{"formula": "BiSbTe3", "sg": "P2/m, #10", "case": "Y(Bi), ordered alloy", "xc": "r²SCAN+rVV10", "distance between Y and its nearest neighbor Te in the 0 charge state [Å]": 3.09, "yttrium displacement from the lattice site in the 0 charge state [Å]": 0.15}